First-principles data

## K2SCl4Br2(101) surface (I4/m, #87), 22.7 Å film
DFT-HSE06 results
calculated minimum direct energy gap: 2.648 eV

## K4OBr2(100) surface (I4/mmm, #139), 5.1 Å film
PBEsol+D3 results
calculated minimum direct energy gap: 1.687 eV